First-principles data

According to r²SCAN, LaFe5P3(112) surface (space group Cmcm, orthorhombic) has a surface formation energy of 1.5 J/m².
According to r²SCAN, MgHgZn2S4(001) surface (space group I-4, tetragonal) has a surface formation energy of 0.5 J/m².
According to r²SCAN, LiAlSnSe4(211) surface (space group I-4, tetragonal) has a surface formation energy of 0.5 J/m².
At the r2SCAN+rVV10 level, CsRbKAuPb3Sn(10-1) surface (space group Pc, monoclinic) (another cut) (remark: may be polar) shows a surface formation energy of 0.3 J/m².
At the r²SCAN level, Fe13Sn3(110) surface (space group Pm-3m, cubic) shows a surface formation energy of 1.7 J/m².
According to r²SCAN, TlAgZn2O4(11-20) surface (space group R-3m, rhombohedral) has a surface formation energy of 0.8 J/m².
According to r²SCAN, the (001) surface of brannerite-type MgV2O6 (space group C2/m) has a surface formation energy of 0.5 J/m².
At the r²SCAN level, Nd3Tb3CrBiTe(21-30) surface (space group P-6, hexagonal) shows a surface formation energy of 0.9 J/m².
According to r²SCAN, BeAl2O4(311) surface (space group Fd-3m, cubic) (remark: may be polar) has a surface formation energy of 2.0 J/m².
According to r2SCAN+rVV10, the (10-14) surface of LiBiPo2 (space group R-3m) has a surface formation energy of 0.3 J/m².
At the r²SCAN level, LiLa4AlTiO10(150) surface (space group Cmc21, orthorhombic) shows a surface formation energy of 1.1 J/m².
At the r²SCAN level, FeCo3Ni3B3(10-12) surface (space group P63mc, hexagonal) shows a surface formation energy of 2.5 J/m².
According to r2SCAN+rVV10, the (010) surface of LaTh2Sb3Te (space group Cc) has a surface formation energy of 1.0 J/m².
At the r²SCAN level, the (110) surface of GaVO4 (space group I-4) (remark: may be polar) shows a surface formation energy of 0.9 J/m².
According to r²SCAN, the (111) surface of Si3B10C (space group Cm) (remark: may be polar) has a surface formation energy of 2.5 J/m².
At the r²SCAN level, Fe3Co2Al8(110) surface (space group I-43m, cubic) shows a surface formation energy of 1.5 J/m².
According to r²SCAN, RbF(010) surface (space group Cmcm, orthorhombic) has a surface formation energy of 0.2 J/m².
At the r²SCAN level, Ni4Si3(611) surface (space group I-43d, cubic) (no spin) (remark: perhaps lowered by a distortion) shows a surface formation energy of 1.0 J/m².
At the r2SCAN+rVV10 level, Mn2TiGe(110) surface (space group Fm-3m, cubic) shows a surface formation energy of 1.8 J/m².
According to r²SCAN, the (010) surface of LiMnP (space group Pnma) has a surface formation energy of 0.9 J/m².
At the r²SCAN level, Mo2O3(100) surface (space group Pbcn, orthorhombic) shows a surface formation energy of 1.3 J/m².
According to r2SCAN+rVV10, CuSe4S2Br2(121) surface (space group P-1, triclinic) has a surface formation energy of 0.2 J/m².
According to r²SCAN, CsSrI3(100) surface (space group Pnma, orthorhombic) has a surface formation energy of 0.2 J/m².
At the r²SCAN level, MoMnC(111) surface (space group P21/c, monoclinic) shows a surface formation energy of 2.7 J/m².
At the r²SCAN level, Zr3Ti3Cr6Ge5Si(21-31) surface (space group P-62m, hexagonal) shows a surface formation energy of 2.1 J/m².
According to r²SCAN, WOs(111) surface (space group Pmma, orthorhombic) has a surface formation energy of 3.0 J/m².
According to r²SCAN, Mn4Ir3Ga(114) surface (space group I-4m2, tetragonal) has a surface formation energy of 1.8 J/m².
According to r²SCAN, Co2Rh(0001) surface (space group P63/mmc, hexagonal) has a surface formation energy of 2.5 J/m².
According to r2SCAN+rVV10, PdS2O7(100) surface (space group I4/m, tetragonal) has a surface formation energy of 0.1 J/m².
At the r²SCAN level, Y2ThFeC3(112) surface (space group P4/mmm, tetragonal) shows a surface formation energy of 1.4 J/m².
According to r2SCAN+U, the (100) surface of NdFeO3 (space group Pnma) has a surface formation energy of 1.4 J/m².
According to r²SCAN, Pt3Ge2(210) surface (space group Pnma, orthorhombic) has a surface formation energy of 0.8 J/m².